Simulation summary

Task: estimate the RPBE result for NH on clean CoSi2(111) with a Si-Co-Si trilayer termination (intact molecule, surface coverage 0.91 nm^-2) (remark: a bond of the surface opens).
Answer: shortest N_ads–Si_surf bond distance 1.97 angstrom